* WVGe2Si2 (Cmmm), (010) surface, 4.0 Å slab: PBE work function φ 4.45 eV